{"compound": "MoTi4Te4", "space_group": "I4/m", "method": "DFT-r2SCAN", "Te 5p orbital occupancy per atom": 4.5, "DOS-weighted average of E − E_F over occupied Te 5p states [eV]": -4.05}
{"compound": "VTiBr6", "space_group": "P-31m", "method": "r2SCAN+U+rVV10", "Ti 3d orbital occupancy per atom": 2.5, "V 3d orbital occupancy per atom": 3.7, "normalized first moment of the occupied V 3d projected density of states about the VBM [eV]": -1.06, "Br 4p orbital occupancy per atom": 5.3, "normalized first moment of the occupied Br 4p projected density of states about the VBM [eV]": -2.69}
{"compound": "Ir6CoCr5", "space_group": "Immm", "method": "DFT-r2SCAN", "Cr 3d orbital occupancy per atom": 5.0, "DOS-weighted average of E − E_F over occupied Cr 3d states [eV]": -2.11, "Co 3d orbital occupancy per atom": 7.6, "DOS-weighted average of E − E_F over occupied Co 3d states [eV]": -2.98, "Ir 5d orbital occupancy per atom": 7.9, "DOS-weighted average of E − E_F over occupied Ir 5d states [eV]": -3.34}
{"compound": "TiPuBaO6", "space_group": "P-31c", "method": "r2SCAN+U", "Ba 5p orbital occupancy per atom": 5.9, "normalized first moment of the occupied Ba 5p projected density of states about the VBM [eV]": -10.85, "Pu 6d orbital occupancy per atom": 1.6, "normalized first moment of the occupied Pu 6d projected density of states about the VBM [eV]": -3.90, "Pu 5f orbital occupancy per atom": 4.7, "normalized first moment of the occupied Pu 5f projected density of states about the VBM [eV]": -2.08}
{"compound": "Y2NBr2Cl", "space_group": "C2/m", "method": "r2SCAN+rVV10", "Cl 3p orbital occupancy per atom": 5.4, "normalized first moment of the occupied Cl 3p projected density of states about the VBM [eV]": -3.74}
{"compound": "Ru2Rb3Br9", "space_group": "P63/mmc", "method": "r2SCAN+rVV10", "Rb 4p orbital occupancy per atom": 6.0, "normalized first moment of the occupied Rb 4p projected density of states about the VBM [eV]": -10.14, "Ru 4d orbital occupancy per atom": 6.8, "normalized first moment of the occupied Ru 4d projected density of states about the VBM [eV]": -2.19, "Br 4p orbital occupancy per atom": 5.4, "normalized first moment of the occupied Br 4p projected density of states about the VBM [eV]": -2.59}
{"compound": "B1 rubidium hydride", "method": "r2SCAN+rVV10", "Rb 4p orbital occupancy per atom": 6.0, "normalized first moment of the occupied Rb 4p projected density of states about the VBM [eV]": -10.51, "H 1s orbital occupancy per atom": 1.6, "normalized first moment of the occupied H 1s projected density of states about the VBM [eV]": -0.50}
{"compound": "OsCa2Na3O6", "space_group": "C2/m", "method": "DFT-r2SCAN", "Os 5d orbital occupancy per atom": 5.3, "normalized first moment of the occupied Os 5d projected density of states about the VBM [eV]": -4.14, "O 2p orbital occupancy per atom": 5.2, "normalized first moment of the occupied O 2p projected density of states about the VBM [eV]": -3.06}
{"compound": "SrFeTe2O6", "space_group": "C2/c", "method": "r2SCAN+U", "O 2p orbital occupancy per atom": 5.1, "normalized first moment of the occupied O 2p projected density of states about the VBM [eV]": -3.71}
{"compound": "La2Zn5Sn", "space_group": "Cmcm", "method": "DFT-r2SCAN", "La 5d orbital occupancy per atom": 2.7, "DOS-weighted average of E − E_F over occupied La 5d states [eV]": -2.04, "La 4f orbital occupancy per atom": 0.2, "DOS-weighted average of E − E_F over occupied La 4f states [eV]": -1.30, "Zn 3d orbital occupancy per atom": 10, "DOS-weighted average of E − E_F over occupied Zn 3d states [eV]": -7.32}
{"compound": "In7PtGeO8", "space_group": "F-43m", "method": "DFT-r2SCAN", "Pt 5d orbital occupancy per atom": 8.9, "DOS-weighted average of E − E_F over occupied Pt 5d states [eV]": -4.41, "In 5s orbital occupancy per atom": 0.9, "DOS-weighted average of E − E_F over occupied In 5s states [eV]": -5.91, "In 5p orbital occupancy per atom": 1.1, "DOS-weighted average of E − E_F over occupied In 5p states [eV]": -4.92}
{"compound": "Rh2GaAl", "space_group": "Fm-3m", "method": "DFT-r2SCAN", "Rh 4d orbital occupancy per atom": 8.5, "DOS-weighted average of E − E_F over occupied Rh 4d states [eV]": -3.50, "Ga 4s orbital occupancy per atom": 0.9, "DOS-weighted average of E − E_F over occupied Ga 4s states [eV]": -8.62, "Ga 4p orbital occupancy per atom": 2.1, "DOS-weighted average of E − E_F over occupied Ga 4p states [eV]": -5.02}
{"compound": "Sn2Ti4CO", "space_group": "P-3m1", "method": "DFT-r2SCAN", "C 2p orbital occupancy per atom": 3.4, "DOS-weighted average of E − E_F over occupied C 2p states [eV]": -3.68, "O 2p orbital occupancy per atom": 4.9, "DOS-weighted average of E − E_F over occupied O 2p states [eV]": -7.98}
{"compound": "HfNb2Ga2", "space_group": "P4/mbm", "method": "DFT-r2SCAN", "Hf 5d orbital occupancy per atom": 2.9, "DOS-weighted average of E − E_F over occupied Hf 5d states [eV]": -1.55, "Nb 4d orbital occupancy per atom": 4.3, "DOS-weighted average of E − E_F over occupied Nb 4d states [eV]": -1.68, "Ga 4s orbital occupancy per atom": 1.0, "DOS-weighted average of E − E_F over occupied Ga 4s states [eV]": -6.93}
{"compound": "CaCoOS", "space_group": "P63mc", "method": "DFT-r2SCAN", "Co 3d orbital occupancy per atom": 7.4, "normalized first moment of the occupied Co 3d projected density of states about the VBM [eV]": -2.36, "O 2p orbital occupancy per atom": 5.3, "normalized first moment of the occupied O 2p projected density of states about the VBM [eV]": -3.18, "S 3p orbital occupancy per atom": 5.1, "normalized first moment of the occupied S 3p projected density of states about the VBM [eV]": -3.54}
{"compound": "trititanium aluminide", "space_group": "Pmmn", "method": "DFT-r2SCAN", "Ti 3d orbital occupancy per atom": 2.9, "DOS-weighted average of E − E_F over occupied Ti 3d states [eV]": -1.29, "Al 3p orbital occupancy per atom": 2.7, "DOS-weighted average of E − E_F over occupied Al 3p states [eV]": -2.41}
{"compound": "InAgLa6", "space_group": "I4/mmm", "method": "DFT-r2SCAN", "In 5s orbital occupancy per atom": 1.1, "DOS-weighted average of E − E_F over occupied In 5s states [eV]": -5.53, "In 5p orbital occupancy per atom": 2.0, "DOS-weighted average of E − E_F over occupied In 5p states [eV]": -1.49}
{"compound": "TiNpBa2O6", "space_group": "Fm-3m", "method": "r2SCAN+U", "Ti 3d orbital occupancy per atom": 1.9, "normalized first moment of the occupied Ti 3d projected density of states about the VBM [eV]": -4.19, "O 2p orbital occupancy per atom": 4.9, "normalized first moment of the occupied O 2p projected density of states about the VBM [eV]": -3.22}
{"compound": "Sn3La10Te3", "space_group": "P-62m", "method": "DFT-r2SCAN", "Sn 5p orbital occupancy per atom": 3.0, "DOS-weighted average of E − E_F over occupied Sn 5p states [eV]": -1.57, "Te 5s orbital occupancy per atom": 1.6, "DOS-weighted average of E − E_F over occupied Te 5s states [eV]": -12.07, "Te 5p orbital occupancy per atom": 4.3, "DOS-weighted average of E − E_F over occupied Te 5p states [eV]": -3.95}
{"compound": "C9H9N3O2", "space_group": "P-1", "method": "r2SCAN+rVV10", "C 2p orbital occupancy per atom": 2.8, "normalized first moment of the occupied C 2p projected density of states about the VBM [eV]": -5.22, "H 1s orbital occupancy per atom": 0.6, "normalized first moment of the occupied H 1s projected density of states about the VBM [eV]": -5.66, "O 2p orbital occupancy per atom": 4.4, "normalized first moment of the occupied O 2p projected density of states about the VBM [eV]": -4.10}
{"compound": "Ba2GePo2S2", "space_group": "P21/m", "method": "r2SCAN+rVV10", "Ba 5p orbital occupancy per atom": 6.0, "normalized first moment of the occupied Ba 5p projected density of states about the VBM [eV]": -13.16, "Ge 4s orbital occupancy per atom": 1.3, "normalized first moment of the occupied Ge 4s projected density of states about the VBM [eV]": -9.59, "Ge 4p orbital occupancy per atom": 2.4, "Po 6p orbital occupancy per atom": 4.7}
{"compound": "Cu2CsICl2", "space_group": "P21/m", "method": "r2SCAN+rVV10", "Cl 3p orbital occupancy per atom": 5.7, "normalized first moment of the occupied Cl 3p projected density of states about the VBM [eV]": -3.56}
{"compound": "Ir2TaYSb2", "space_group": "Pmn21", "method": "DFT-r2SCAN", "Sb 5s orbital occupancy per atom": 1.5, "normalized first moment of the occupied Sb 5s projected density of states about the VBM [eV]": -10.20, "Sb 5p orbital occupancy per atom": 3.5, "normalized first moment of the occupied Sb 5p projected density of states about the VBM [eV]": -3.68}
{"compound": "CrAgO2F2", "space_group": "P21/m", "method": "r2SCAN+U", "Ag 4d orbital occupancy per atom": 9.7, "normalized first moment of the occupied Ag 4d projected density of states about the VBM [eV]": -1.57, "Cr 3d orbital occupancy per atom": 3.8, "normalized first moment of the occupied Cr 3d projected density of states about the VBM [eV]": -3.87, "O 2p orbital occupancy per atom": 4.7, "normalized first moment of the occupied O 2p projected density of states about the VBM [eV]": -3.59}